DFT results

amorphous InGaZnO$_{4}$ quenched at 3 K/ps, Ga atom (bonded to 5 O; 2.20 Å from the defect) at an O vacancy (charge +2; the missing O was bonded to 1 In, 1 Ga and 2 Zn; nearest metals Zn at 2.1 Å, Zn at 2.2 Å, Ga at 2.2 Å, In at 2.3 Å and Ga at 2.9 Å) | r2SCAN (remark: such values missed their lab check; a learned potential made the glass) | quadrupole coupling C_Q of ⁷¹Ga: 11.1 MHz | field-gradient asymmetry η: 0.54